Calculated properties

| Compound | System | Theory | Remark | Result |
|---|---|---|---|---|
| pristine (100) surface of TiN | reaction MoCl5 → MoCl4* + Cl* at a full inhibitor layer of CF3C2H4SH (bound by CF3C2H4SH → C3H4SF3* + ½ H2; 5.6 per nm²), less one molecule per cell,, surface cell area 1.78 nm² | optB88-vdW//r²SCAN+rVV10 | not checked against measurements; its electronic state is in doubt | activation barrier (from the adsorbed state) 1.38 eV |
| clean Cu(111) surface | reaction C3H4F3S* → C3H4F3* + S* at a full inhibitor layer of CF3C2H4SH (bound by CF3C2H4SH → C3H4SF3* + ½ H2; 6.1 per nm²), surface cell area 1.48 nm² | rev-vdW-DF2//r²SCAN+rVV10 | r2SCAN+rVV10 missed its lab check on layers' densities and losses; a structure isn't fully relaxed | activation barrier 1.43 eV |
| methylated amorphous SiO2 (a model of SiOCH), with 2.8 Si-CH3 and 1.4 OH per nm², carrying the product of O-H* + Mo(C6H6)2 → O-Mo(C6H6)(C6H6·H)* | reaction Mo(C6H6)(C6H6·H)* + H2 → MoH(C6H6)* + C6H6·H2, surface cell area 1.45 nm² | rev-vdW-DF2//r²SCAN+rVV10 | not checked against measurements; a lower path may exist; one patch of a glass that a learned potential made; the slab may have a lower form | activation barrier (from the adsorbed state) 0.88 eV; transition-state energy (relative to the separated reactants) 0.82 eV |
| bare Ge(100) slab with buckled Ge–Ge dimers in p(2×2) periodicity | reaction Si2H6 → SiH2(SiH3)* + H*, surface cell area 1.28 nm² | r²SCAN+rVV10 | this method missed its lab check on barriers; a lower path may exist | activation barrier (from the adsorbed state) 0.44 eV; transition-state energy (relative to the separated reactants) -0.11 eV |
| amorphous Si3N4 with 4.3 F and 4.3 NH per nm² | reaction N-H* + Ru(PhEt)(Et-chd) → N-Ru(Et-chd)(PhEt·H)* (Ru(PhEt)(Et-chd) = (1-ethyl-1,4-cyclohexadiene)(ethylbenzene)ruthenium), 1.16 nm² cell | rev-vdW-DF2//r²SCAN+rVV10 | r2SCAN+rVV10 missed its lab check on barriers; a higher saddle may lie on the way; a lower path may exist; crowded by its periodic images; its edge-sharing tetrahedra may be unusually reactive; one patch of a glass that a learned potential made; the slab has a lower form | activation barrier (from the adsorbed state) 2.24 eV |
| clean W(110) surface | reaction [C2H3O2]* + WF6 → F* + [C2H3O2]WF5* at a full inhibitor layer of acetic acid (bound by AcOH → C2H3O2* + ½ H2; 7.4 per nm²), less one molecule per cell,, surface cell area 1.48 nm² | optB88-vdW//r²SCAN+rVV10 | not checked against measurements; a higher saddle may lie on the way; an unconfirmed saddle; the adsorbed precursor is ionized, so this holds only at about one per cell | activation barrier (from the adsorbed state) 2.91 eV |
| bare a-HfO2 | reaction Mo(PhEt)2 → Mo(PhEt)* + PhEt (Mo(PhEt)2 = bis(ethylbenzene)molybdenum), surface cell area 1.19 nm² | HSE06-D3(BJ)//r²SCAN+rVV10 | r2SCAN+rVV10 missed its lab check on barriers; a higher saddle may lie on the way; a lower path may exist; an unconfirmed saddle; crowded by its periodic images; one patch of a glass that a learned potential made | activation barrier (from the adsorbed state) 1.96 eV |
| Si0.5Ge0.5(100), with OH on each dimer's Si and H on its Ge, on alternate sides of the row | reaction Ge-H* + MoOCl4 → Ge-MoOCl3* + HCl, 1.22 nm² cell | optB88-vdW//r²SCAN+rVV10 | r2SCAN+rVV10 missed its lab check on barriers; an electron probably moves on adsorption; one random arrangement of the alloy | activation barrier (from the adsorbed state) 0.97 eV |
| bare NiSi(010), in the setting Pnma, whose b is the shortest axis | reaction Mo(CO)6 → MoC5O5* + CO*, 1.13 nm² cell | r²SCAN+rVV10 | this method missed its lab check on barriers; the slab has a lower form | activation barrier (from the adsorbed state) 1.17 eV; transition-state energy (relative to the separated reactants) -0.30 eV |
| bare cubic TaN(100), distorted | reaction RuCpEt(CO)2 → C9H9O2Ru* + H* (by C-H scission, with the H going to the surface's N; RuCpEt(CO)2 = dicarbonyl(cyclopentadienyl)(ethyl)ruthenium), 1.54 nm² cell | optB88-vdW//r²SCAN+rVV10 | r2SCAN+rVV10 missed its lab check on barriers; a structure isn't fully relaxed; its electronic state is in doubt; the ideal slab's distortion is peculiar to this cell | activation barrier (from the adsorbed state) 1.66 eV; transition-state energy (relative to the separated reactants) -0.99 eV |
| molybdenum (110) surface with an ordered (2×1) oxygen adlayer in three-fold hollows at half-monolayer coverage | reaction Ru(tmm)(CO)3 → C7H5O3Ru* + H* (by C-H scission, on the surface's metal atoms; Ru(tmm)(CO)3 = tricarbonyl(trimethylenemethane)ruthenium), surface cell area 1.12 nm² | r²SCAN+rVV10 | this method missed its lab check on barriers; a lower, reacted state exists; the saddle may be that of another motion | activation barrier (from the adsorbed state) 1.05 eV |
| amorphous Al2O3 with 7.2 OH per nm² | reaction O-H* + MoCl5 → O-MoCl4* + HCl at a full inhibitor layer of FC6H4NH2 (bound by FC6H4NH2 + OH* → C6H5NF* + H2O; 3.6 per nm²), 1.11 nm² cell | r²SCAN+rVV10 | not checked against measurements; from a constrained structure, not a true saddle; one patch of a glass that a learned potential made; the adsorbed precursor is ionized, so this holds only at about one per cell; the slab has a lower form | activation barrier (from the adsorbed state) 2.02 eV |